DFT results

r2SCAN run on AlB2-type NbB2, (10-10) biaxial strain, ε = -0.8% finished: mean atomic volume = 9.1 Å³ per atom